DFT results

PET-OMAD-S (machine-learned potential) predicts that BaPb$_{3}$Se$_{4}$ (#65) has a bulk modulus of 44 GPa.